{"formula": "BaO6PtRu", "sg": "No. 149", "case": "(11-20) facet, 10.5-Å-thick slab", "xc": "r2SCAN meta-GGA", "specific surface energy [J m⁻²]": 0.9}
{"formula": "Hf2N3Y2", "sg": "No. 12", "case": "(010) facet, 8.4-Å-thick slab", "xc": "DFT (PBEsol)", "mean density of states in a window of roughly ±0.2 eV centred on EF [states/eV per atom]": 0.453}
{"formula": "NPtRhSr2", "sg": "No. 123", "xc": "DFT (PBEsol)", "formation energy per atom [eV per atom]": -0.6}
{"formula": "Ir2La5Zn5", "case": "thin (100)-oriented layer, thickness ≈ 12 Å, indices referred to the ordered cell", "xc": "r2SCAN meta-GGA", "electron work function [eV]": 2.6}
{"formula": "Co4Cu3O8Pt", "sg": "No. 166", "xc": "DFT (PBEsol)", "remark": "doubtful", "mean density of states in a window of roughly ±0.4 eV centred on EF [states/eV per atom]": 0.430}
{"formula": "C2SiZr", "sg": "No. 156", "case": "neutral vacant C site (site 4 of 8), 48 atoms per supercell", "xc": "DFT (PBEsol)", "calculated ε(lowest unoccupied) − ε(highest occupied) [eV]": 0.084}
{"formula": "Al2Li2SeTe3", "sg": "No. 5", "xc": "HSE06 hybrid DFT", "calculated band gap Eg [eV]": 3.2}
{"formula": "MgPd3P", "sg": "P21/m", "case": "(010) surface, 5.9 Å film", "xc": "DFT (PBEsol)", "mean density of states in a window of roughly ±0.2 eV centred on EF [states/eV per atom]": 0.429}
{"formula": "MoNi5Pt6", "case": "thin (001)-oriented layer, ~11 Å thick ({110} of the parent tetragonal lattice), outermost Ni replaced by Co", "xc": "DFT (PBEsol)", "mean NN distance [Å]": 2.569, "thickness between the outermost atoms [Å]": 9.454, "shortest interatomic distance between a substituted site and the remainder of the film [Å]": 2.532}
{"formula": "Al3NiPtRu", "sg": "No. 99", "case": "neutral vacant Ni site, 24 atoms per supercell", "xc": "SOGGA", "mean density of states in a window of roughly ±0.4 eV centred on EF [states/eV per atom]": 0.349}
{"formula": "RbCaSb", "case": "(100) film, about 11 Å thick, with Sr for the outermost Ca", "xc": "HSE06 hybrid DFT", "electron affinity χ [eV]": 1.8}
{"formula": "MgPd2Pt", "sg": "No. 123", "xc": "mBEEF", "mean density of states in a window of roughly ±0.4 eV centred on EF [states/eV per atom]": 0.793}
{"formula": "BaF6Pb", "sg": "No. 166", "case": "neutral vacant F site, 24 atoms per supercell", "xc": "HISS", "calculated ε(lowest unoccupied) − ε(highest occupied) [eV]": 2.033, "net spin magnetization integrated over the cell [Bohr magnetons]": 1, "largest atomic spin magnetic moment [Bohr magnetons]": 0.208}
{"formula": "Ni3Al", "sg": "P63/mmc", "xc": "EAM (force field)", "volume per atom [Å3/atom]": 11}
{"formula": "B4N3P", "sg": "No. 44", "xc": "r2SCAN+rVV10", "formation energy per atom [eV per atom]": -0.8}
{"formula": "Ag4Ba2Bi3Sb", "sg": "No. 115", "case": "neutral vacant Ag site (site 3 of 3), pure-element reservoirs, 30-atom supercell", "xc": "r2SCAN meta-GGA", "formation enthalpy [eV]": 0.2}
{"formula": "As2In4NSb", "sg": "No. 160", "case": "neutral vacant In site (next to 3 As and 1 Sb), pure-element reservoirs, 32-atom supercell", "xc": "DFT (PBEsol)", "formation enthalpy [eV]": 1.9}
{"formula": "Li2MgO4Ti", "sg": "No. 119", "case": "neutral Ti antisite on the Mg site, 40 atoms per supercell", "xc": "HSE06 hybrid DFT", "calculated largest energy gap near the Fermi level [eV]": 3.725, "calculated ε(lowest unoccupied) − ε(highest occupied) [eV]": 0.000}
{"formula": "Ni2In3", "sg": "P-3m1", "case": "V substituting for Ni, 1 in 12", "xc": "r2SCAN meta-GGA", "a [Å]": 4.409, "c-axis lattice parameter [Å]": 5.329, "mean dopant-site bond length (CN = 11) [Å]": 2.805, "atomic volume change ΔΩ/Ω0 [%]": 1.956}
{"formula": "Ba2Pd6AlB", "sg": "C2/m", "case": "neutral Ba interstitial, 30-atom cell, from the pure elements", "xc": "vdW-DF3-opt1", "remark": "doubtful: it includes the strain energy of another functional's geometry", "formation enthalpy [eV]": 2.2}
{"formula": "Cl6CrCs2In", "sg": "No. 225", "xc": "PBEsol+DMFT", "remark": "not the ground state", "max. long-lived d moment (PM state) [Bohr magnetons]": 3.146, "maximum equal-time d-shell moment [Bohr magnetons]": 3.310}
{"formula": "AgIr3Sn4Sr2", "sg": "No. 115", "case": "neutral Ir antisite on the Sn site (site 2 of 3), 30 atoms per supercell", "xc": "HISS", "mean density of states in a window of roughly ±0.4 eV centred on EF [states/eV per atom]": 0.481}
{"formula": "InLa2Pd2", "sg": "No. 127", "case": "Pt on the Pd site, sublattice concentration 1/12", "xc": "r2SCAN+SOC", "mean density of states in a window of roughly ±0.4 eV centred on EF [states/eV per atom]": 0.621}
{"formula": "MnNaO4Rb2", "sg": "No. 11", "case": "N on the O site (site 1 of 3), sublattice concentration 1/16", "xc": "DFT-LDA", "calculated ε(lowest unoccupied) − ε(highest occupied) [eV]": 0.133}
{"formula": "Mg2ZrRh", "sg": "I4/mmm", "case": "(100) surface, 6.4 Å film", "xc": "DFT (PBEsol)", "mean density of states in a window of roughly ±0.2 eV centred on EF [states/eV per atom]": 0.923}
{"formula": "Mg2Rh3W", "sg": "No. 123", "xc": "DFT (PBEsol)", "mean density of states in a window of roughly ±0.4 eV centred on EF [states/eV per atom]": 0.616}
{"formula": "BiMg3Y4", "sg": "No. 166", "case": "(11-20) facet, 13.3-Å-thick slab", "xc": "r2SCAN+SOC", "mean density of states in a window of roughly ±0.2 eV centred on EF [states/eV per atom]": 0.928}
{"formula": "Mg2SrY", "sg": "No. 123", "case": "(110) facet, 11.1-Å-thick slab", "xc": "DFT (PBEsol)", "specific surface energy [J m⁻²]": 0.7}
{"formula": "HfTaMn2", "sg": "P4/mmm", "xc": "r2SCAN meta-GGA", "net magnetic moment μ [μB per atom]": 0.1}
{"formula": "Sc3InAl2N6", "sg": "P-3m1", "case": "neutral Al-on-Sc antisite (site 2 of 2), 48-atom cell, from the pure elements", "xc": "DFT (PBEsol)", "formation enthalpy [eV]": 1.9}
{"formula": "AuInSn", "sg": "No. 216", "case": "(110) facet, 7.0-Å-thick slab", "xc": "HSE06 hybrid DFT", "calculated band gap Eg [eV]": 0.0}
{"formula": "Cl6MgV2", "sg": "No. 12", "case": "free-standing 2D crystal, 1 monolayer", "xc": "rVV10", "remark": "not the ground state", "VBM depth below vacuum [eV]": 4.9}